Calculations on W3MoSe8 (Imm2) (+0.8% biaxial strain in the (010) plane) with GFN1-xTB (tight binding) yield a strain energy of 1.440 meV atom⁻¹ and a half-trace of the in-plane stress tensor (compression negative) of 1.473 GPa. With r2SCAN, we obtain for TiSiO4 (Cmmm) (-1% biaxial strain in the (001) plane) a conduction-band effective mass of 0.93 m_e. With vdW-DF2, we obtain for carborundum (SiC) (P3m1) (remark: doubtful: it relaxed to a cell whose proportions differ from the given one's by over 8%) a calculated E_gap of 0.00 eV. As measured, SiC (phase not stated) has a band gap of 2.86 eV (298 K, one of two polymorphs). With PET-OMat-S (machine-learned potential), we obtain for cuprite (dicopper oxide) (+1.5% biaxial strain in the (001) plane) (remark: without LO-TO splitting) a maximum zone-center phonon frequency (no LO-TO splitting) of 624 cm⁻¹. As measured, unstrained Cu2O (Pn-3m) has a highest zone-centre phonon of 79 meV (Γ4- (Γ15-) mode). Calculations on Al2BiAs (P-4m2) with SevenNet-l3i5 (machine-learned potential) yield a ΔEf of -0.14 eV per atom. Calculations on Sr2ZrTiO6 (Amm2) (started as Amm2) with LDA (remark: doubtful: it includes the strain energy of another functional's geometry) yield a ΔEf of -3.59 eV per atom. Calculations on WTiSi4 (Cmme) with PBEsol yield a ΔEf of -0.49 eV per atom. Calculations on MoTaAs3 (C2/m) (+0.5% uniaxial strain along [100]) with PW91 yield a calculated E_gap of 0.00 eV.